First-principles data

LiNaTe (P4/nmm) by WC → electron effective mass m* 0.20 mₑ
KGeTe<sub>3</sub> (P-1) by HSE06 → electron effective mass m* 0.57 mₑ
Sn<sub>4</sub>GeS<sub>4</sub>Se<sub>6</sub> (Cm), nanosheet, 2 layers by r2SCAN+D3(BJ)-ATM → electron effective mass m* 0.37 mₑ
tetragonal Po1 S1 Se1 Te1 Zn4 (I-4, No. 82) by LDA → electron effective mass m* 0.06 mₑ
Tl<sub>2</sub>PdBr<sub>5</sub>Cl (I4mm) by mTASK → electron effective mass m* 0.74 mₑ
Ga<sub>4</sub>AlNP<sub>4</sub> (P1) by PBEsol (remark: doubtful) → electron effective mass m* 0.34 mₑ
Te<sub>3</sub>SeO<sub>8</sub> (Pm) by rev-vdW-DF2 (remark: doubtful) → electron effective mass m* 0.91 mₑ
Cu<sub>2</sub>MgSiSe<sub>3</sub>Te (Cm) by HISS → electron effective mass m* 0.19 mₑ